Within optB86b-vdW on r²SCAN geometries, Mg diffusion via vacancies in Mo₂C (Pbcn, #60) (on the Mo site, paired with a V_Mo, axes a < c < b) (remark: the same calculation in r2SCAN missed its lab check) is found to have an activation energy of diffusion at a fixed vacancy concentration of 2.60 eV. Within RPBE on r²SCAN geometries, Os diffusion via vacancies in NbN (P6̄m2, #187) (on the N sublattice, in a pair with one N vacancy) (remark: the same calculation in r2SCAN missed its lab check; may not be converged with the cell's size) is found to have an activation energy of diffusion at a fixed vacancy concentration of 1.23 eV. Within RPBE on r²SCAN geometries, Re migration by the vacancy mechanism in TaB2 (P6/mmm) (on Ta's site, paired with a vacancy of Ta) (remark: the same calculation in r2SCAN missed its lab check) is found to have an activation energy of diffusion at a fixed vacancy concentration of 4.70 eV. Within RPBE on r²SCAN geometries, Os migration by the vacancy mechanism in CoSi2 (Fm-3m) (on Co's site, paired with a vacancy of Co) (remark: the same calculation in r2SCAN missed its lab check; an upper bound) is found to have an activation energy of diffusion at a fixed vacancy concentration of 1.87 eV. In diffusion via vacancies in Nb₄N₃ (I4/mmm, #139) (on the Nb sublattice, in a pair with one Nb vacancy) was studied in RPBE on r²SCAN geometries (remark: the same calculation in r2SCAN missed its lab check), where its activation energy of diffusion at a fixed vacancy concentration equals 3.07 eV. Cr diffusion via vacancies in Ti₂AlC (P6₃/mmc, #194) (on the Al sublattice, in a pair with one Al vacancy) was studied in r2SCAN (remark: this method missed its lab check), where its activation energy of diffusion at a fixed vacancy concentration equals 0.76 eV. Within optB86b-vdW on r²SCAN geometries, Pd migration by the vacancy mechanism in Ni2Al3 (P-3m1) (on Al's site, paired with a vacancy of Al) (remark: the same calculation in r2SCAN missed its lab check) is found to have an activation energy of diffusion at a fixed vacancy concentration of 0.86 eV. Sc diffusion via vacancies in RuSi (Pm3̄m, #221) (on the Ru sublattice, in a pair with one Ru vacancy) was studied in r2SCAN (remark: this method missed its lab check; may not be converged with the cell's size; an upper bound), where its activation energy of diffusion at a fixed vacancy concentration equals 3.11 eV. Rh diffusion via vacancies in Ti₂AlN (P6₃/mmc, #194) (on the Al sublattice, in a pair with one Al vacancy) was studied in RPBE on r²SCAN geometries (remark: the same calculation in r2SCAN missed its lab check), where its activation energy of diffusion at a fixed vacancy concentration equals 0.81 eV. Ag diffusion via vacancies in ScAl (Pm3̄m, #221) (on the Sc sublattice, in a pair with one Sc vacancy) was studied in PBEsol on r²SCAN geometries (remark: the same calculation in r2SCAN missed its lab check; the whole cell distorts, so it may depend on the cell's size; an upper bound), where its activation energy of diffusion at a fixed vacancy concentration equals 1.56 eV. Co diffusion via vacancies in TiSi₂ (Fddd, #70) (starting from Co_Si + V_Si, lowest-energy pair with Co moved to the Ti site, axes a < b < c) was studied in PBEsol on r²SCAN geometries (remark: the same calculation in r2SCAN missed its lab check; an upper bound), where its activation energy of diffusion at a fixed vacancy concentration equals 0.27 eV. Within RPBE on r²SCAN geometries, Ti migration by the vacancy mechanism in RhAl (Pm-3m) (on Al's site, paired with a vacancy of Al) (remark: the same calculation in r2SCAN missed its lab check) is found to have an activation energy of diffusion at a fixed vacancy concentration of 2.47 eV. Zn diffusion via vacancies in NbC (Fm3̄m, #225) (on the Nb sublattice, in a pair with one Nb vacancy) was studied in RPBE on r²SCAN geometries (remark: the same calculation in r2SCAN missed its lab check; the ideal crystal is unstable in this method), where its activation energy of diffusion at a fixed vacancy concentration equals 4.09 eV. Within optB86b-vdW on r²SCAN geometries, Pt diffusion via vacancies in ZrC (Fm3̄m, #225) (on the Zr sublattice, in a pair with one Zr vacancy) (remark: the same calculation in r2SCAN missed its lab check; a lower path may be missing) is found to have an activation energy of diffusion at a fixed vacancy concentration of 2.99 eV. Within RPBE on r²SCAN geometries, Y diffusion via vacancies in TaN (P6̄2m, #189) (on the Ta sublattice, in a pair with one Ta vacancy) (remark: the same calculation in r2SCAN missed its lab check; may not be converged with the cell's size) is found to have an activation energy of diffusion at a fixed vacancy concentration of 3.72 eV. La migration by the vacancy mechanism in HfN (Fm-3m) (on Hf's site, paired with a vacancy of Hf) was studied in r2SCAN (remark: this method missed its lab check), where its activation energy of diffusion at a fixed vacancy concentration equals 4.43 eV. Within PBEsol on r²SCAN geometries, Ga diffusion via vacancies in MoSi₂ (I4/mmm, #139) (on the Si sublattice, in a pair with one Si vacancy) (remark: the same calculation in r2SCAN missed its lab check; may not be converged with the cell's size) is found to have an activation energy of diffusion at a fixed vacancy concentration of 0.74 eV. Mn migration by the vacancy mechanism in TiSi (Pnma) (on Ti's site, paired with a vacancy of Ti, axes b < c < a) was studied in PBEsol on r²SCAN geometries (remark: the same calculation in r2SCAN missed its lab check), where its activation energy of diffusion at a fixed vacancy concentration equals 2.93 eV. Bi diffusion via vacancies in TaC (Fm3̄m, #225) (on the C sublattice, in a pair with one C vacancy) was studied in optB86b-vdW on r²SCAN geometries (remark: the same calculation in r2SCAN missed its lab check; may not be converged with the cell's size), where its activation energy of diffusion at a fixed vacancy concentration equals 3.48 eV. Within optB86b-vdW on r²SCAN geometries, Re diffusion via vacancies in V₂N (P3̄1m, #162) (substituting for V, as a complex with a vacant V site) (remark: the same calculation in r2SCAN missed its lab check) is found to have an activation energy of diffusion at a fixed vacancy concentration of 2.90 eV. Ta diffusion via vacancies in Pd₂Si (P6̄2m, #189) (on the Pd sublattice, in a pair with one Pd vacancy) was studied in optB86b-vdW on r²SCAN geometries (remark: the same calculation in r2SCAN missed its lab check), where its activation energy of diffusion at a fixed vacancy concentration equals 1.43 eV. Within optB86b-vdW on r²SCAN geometries, Ti migration by the vacancy mechanism in Ta2C (P-3m1) (on Ta's site, paired with a vacancy of Ta) (remark: the same calculation in r2SCAN missed its lab check) is found to have an activation energy of diffusion at a fixed vacancy concentration of 3.09 eV. Na migration by the vacancy mechanism in V2AlC (P63/mmc) (on Al's site, paired with a vacancy of Al) was studied in optB86b-vdW on r²SCAN geometries (remark: the same calculation in r2SCAN missed its lab check), where its activation energy of diffusion at a fixed vacancy concentration equals 0.85 eV. Within optB86b-vdW on r²SCAN geometries, Ta diffusion via vacancies in Ti₃SiC₂ (P6₃/mmc, #194) (starting from an Ta_Si–V_Si pair, whose minimum-energy arrangement puts Ta on the Ti sublattice) (remark: the same calculation in r2SCAN missed its lab check) is found to have an activation energy of diffusion at a fixed vacancy concentration of 1.03 eV. Within RPBE on r²SCAN geometries, Ge diffusion via vacancies in NbB₂ (P6/mmm, #191) (on the Nb sublattice, in a pair with one Nb vacancy) (remark: the same calculation in r2SCAN missed its lab check; an upper bound) is found to have an activation energy of diffusion at a fixed vacancy concentration of 4.18 eV. Ir diffusion via vacancies in MoC (P6̄m2, #187) (on the C sublattice, in a pair with one C vacancy) was studied in RPBE on r²SCAN geometries (remark: the same calculation in r2SCAN missed its lab check; may not be converged with the cell's size; an upper bound), where its activation energy of diffusion at a fixed vacancy concentration equals 1.81 eV. Within r2SCAN, Rh diffusion via vacancies in NbSi₂ (P6₂22, #180) (on the Nb sublattice, in a pair with one Nb vacancy) (remark: this method missed its lab check; an upper bound) is found to have an activation energy of diffusion at a fixed vacancy concentration of 4.55 eV. Within PBEsol on r²SCAN geometries, K diffusion via vacancies in MoP (P6̄m2, #187) (on the Mo sublattice, in a pair with one Mo vacancy) (remark: the same calculation in r2SCAN missed its lab check; a structure wasn't relaxed in its final electronic state; an upper bound) is found to have an activation energy of diffusion at a fixed vacancy concentration of 3.66 eV. Within r2SCAN, Zr diffusion via vacancies in Nb₂N (P3̄1m, #162) (on the Nb sublattice, in a pair with one Nb vacancy) (remark: this method missed its lab check) is found to have an activation energy of diffusion at a fixed vacancy concentration of 3.10 eV. Pd diffusion via vacancies in ZrSi₂ (Cmcm, #63) (Si-site substitution with a V_Si partner, c < a < b setting) was studied in PBEsol on r²SCAN geometries (remark: the same calculation in r2SCAN missed its lab check), where its activation energy of diffusion at a fixed vacancy concentration equals 1.71 eV. Within r2SCAN, Pd diffusion via vacancies in IrO₂ (P4₂/mnm, #136) (on the Ir sublattice, in a pair with one Ir vacancy) (remark: this method missed its lab check; a structure wasn't relaxed in its final electronic state) is found to have an activation energy of diffusion at a fixed vacancy concentration of 4.50 eV. K diffusion via vacancies in RuAl (Pm3̄m, #221) (on the Ru sublattice, in a pair with one Ru vacancy) was studied in optB86b-vdW on r²SCAN geometries (remark: the same calculation in r2SCAN missed its lab check; may not be converged with the cell's size; an upper bound), where its activation energy of diffusion at a fixed vacancy concentration equals 1.75 eV.